* Ga6 In1 P7 (#44), biaxial ε∥ = +1.6%, (001) plane: r2SCAN static relative permittivity 11.9
* alpha-quartz SiO2, sheared by +2.25% between the [1-100] and [0001] axes: LDA strain-induced change in total energy 1.054 meV/atom, σ_shear 1.211 GPa
* K2CrOCl5 (Cm): r2SCAN maximum local spin moment 1.022 μB
* BaCdIn3 (I-4m2): LDA (remark: doubtful: it includes the strain energy of another functional's geometry) E_f -0.42 eV per atom
* B1 In2 Ir2 (#71): PBEsol V/N 15.7 Å3/atom
* TiO (P-62m), +4.5% biaxial strain in the (0001) plane, other dimensions held: HSE06 (remark: without LO-TO splitting) top zone-centre optical mode 506 cm-1
* Zr4VWN6 (C2/m): LDA (remark: not the ground state) electronic density of states near the Fermi level (within about 0.4 eV) 0.443 states/eV per atom, spin polarization near EF 16.31 %, maximum local spin moment 1.278 μB
* Ag3 Cu1 Ti2 (#187): optB88-vdW V/N 16.2 Å3/atom